zirconium palladium silicide ZrPdSi (P6̄2m) by PET-OMat-S (machine-learned potential) => Θ_D (elastic) 397.6 K
intermetallic FePt₃ (I4/mmm), +1.5% biaxial strain in the (001) plane by PBEsol => relative change in the (001) interplanar spacing -1.831 %
FeCo4Ni8 (C2/m), at 6 GPa by BEEF-vdW => magnetization M 1.08 μB per atom
ordered Mo₀.₇₅W₀.₂₅Te₂ (Imm2) by r2SCAN+rVV10 (remark: doubtful) => average electron effective mass 0.50 m0
LaAu6Si2 (P4/mmm), -0.8% biaxial strain in the (001) plane by HSE06 => mean density of states in a window of roughly ±0.2 eV centred on E_F 0.313 states/eV per atom, E_strained − E_unstrained 0.312 meV atom⁻¹, mean in-plane stress (negative in compression) -0.346 GPa
lithium orthoantimonate (I4/mmm) by PET-OMat-S (machine-learned potential) (remark: without LO-TO splitting) => highest-frequency Γ mode without LO–TO splitting 684 cm-1
ZnTlGaSe₂Te₂ (C2) by LDA (remark: doubtful: the gap is so narrow that the bands may be inverted) => directional harmonic mean hole mass ⟨1/m_h*⟩⁻¹ 0.111 m0
InSnO3 (P-31m), -0.8% biaxial strain in the (0001) plane by PBEsol => median photon energy of the optical transitions 5.676 eV, E_strained − E_unstrained 1.271 meV atom⁻¹, mean in-plane stress (negative in compression) -1.409 GPa
intermetallic MnFeCo₃Ni₃ (C2/m) by r2SCAN (remark: doubtful) => cell volume per atom 11.2 Å³ per atom
ordered InGaTe₁.₅Se₁.₅ (Cm) by PET-OMat-S+D3(BJ) (machine-learned potential) (remark: without LO-TO splitting) => highest-frequency Γ mode without LO–TO splitting 244 cm-1
C₆H₆INO (P2₁) by PET-OMAD-S+D3(BJ) (machine-learned potential) => cell volume per atom 10.6 Å³ per atom
Y2ZnIn (P4/mmm) by BEEF-vdW => mean density of states in a window of roughly ±0.2 eV centred on E_F 0.756 states/eV per atom, average Fermi velocity 3.175 10⁵ m/s
Ti₅C₄N (Immm) by revTPSS (remark: doubtful: it includes the strain energy of another functional's geometry) => formation energy per atom -1.19 eV per atom
ordered Hf₀.₅Zr₀.₅Si₂C₃ (Cm) by HSE06 => shortest center-to-vertex distance in the Hf coordination polyhedron 2.123 Å, distance from Hf to its farthest first-shell neighbor 2.192 Å
yttrium molybdenum oxide Y₂Mo₂O₇ (Fd3̄m), +1.6% uniaxial strain along [001] by r2SCAN => theoretical bandgap 0.00 eV
In₈N₄P₂SbAs (Cm) by PBEsol => mean density of states in a window of roughly ±0.4 eV centred on E_F 0.137 states/eV per atom
ordered In₀.₅Ga₀.₅B₂As₃ (Cm), -3% uniaxial strain along [001] by HSE06 => cell volume per atom 16.6 Å³ per atom
YScFe2CGe2 (Cm) by mBEEF (remark: doubtful: it includes the strain energy of another functional's geometry) => formation energy per atom -0.55 eV per atom
Hf₅C₄P (Immm) by HISS => cell volume per atom 13.5 Å³ per atom
LaGeBi₂ (P4/mmm) by MS-PBEl (remark: doubtful) => mean density of states in a window of roughly ±0.2 eV centred on E_F 0.632 states/eV per atom, average Fermi velocity 6.809 10⁵ m/s
praseodymium oxysulfide (P3̄m1) by HSEsol => magnetization M 0.80 μB per atom
barium bismuth oxide Ba₂Bi₂O₇ (C2/m), -2.4% biaxial strain in the (010) plane by evGW0@r2SCAN => theoretical smallest direct gap 3.452 eV
gold tantalum bromide AuTaBr₆ (R3̄) by WC => theoretical smallest direct gap 0.871 eV
Co7Sn (Fm-3m) by r2SCAN => largest on-site spin moment 1.873 Bohr magnetons, Poisson's ratio from the Hill-averaged bulk and shear moduli 0.319, longitudinal wave speed c_L in a polycrystal 5.441 km s⁻¹, S-wave velocity of the polycrystalline material 2.808 km s⁻¹, Θ_D (elastic) 407.9 K
C₆H₆Ga₂F₂O₄ (P1̄) by r2SCAN+D4 => static relative permittivity 4.4
SrSbO₃ (C2/m) by PBEsol => average of the 12 shortest interatomic distances from the Sr site 2.955 Å
CdMnOS (Pmmn), spins parallel by LDA => cell volume per atom 14.8 Å³ per atom
MnHgBr2 (C2/m), on the lattice of MnHgCl2 by HSE06 => magnetization M 0.00 μB per atom
Ir3Si2 (P-3m1), +1% biaxial strain in the (0001) plane by LDA (VWN) => mean density of states in a window of roughly ±0.2 eV centred on E_F 0.208 states/eV per atom
intermetallic Ti₂Nb₂MoNi (P4mm), +1.5% biaxial strain in the (110) plane by SevenNet-l3i5 (machine-learned potential) => E_strained − E_unstrained 2.649 meV atom⁻¹, mean in-plane stress (negative in compression) 1.698 GPa
Ba₂LiO₂F (R3̄m) by TASK => average electron effective mass 0.67 m0
KBa2O6I (R-3), +1.6% uniaxial strain along [11-20] by r2SCAN => average electron effective mass 0.61 m0